Formula, Case, Theory, Remark, Segregation energy from the film's middle (negative if favorable) [eV per Gd]
"free-standing ZrO2 slab (parent phase: tetragonal P42/nmc, orientation: (101), cation layers: 6)", "indexed on a 3.6 × 3.6 × 5.2 Å cell, with 2 H2O taken up on each face, doped with 2 Gd for Zr and 1 O vacancy per 45 Å² cell, dopants in the outermost cation layer", r2SCAN+rVV10, this method missed its lab check, -0.645